Q: What does r²SCAN+rVV10 with HSE06 band edges give for P63/mmc MoS2(0001) on Fdd2 PdF4(110), fit 2?
A: The valence band discontinuity ΔE_v (positive if higher in MoS2) is 1.69 eV and the conduction band discontinuity ΔE_c (positive if higher in MoS2) is 0.185 eV.

Q: What does r²SCAN+rVV10 with HSE06 band edges give for P-3m1 MgI2(0001) on R-3m YOF(0001)?
A: The valence band discontinuity ΔE_v (positive if higher in MgI2) is 0.625 eV and the conduction band discontinuity ΔE_c (positive if higher in MgI2) is -1.90 eV.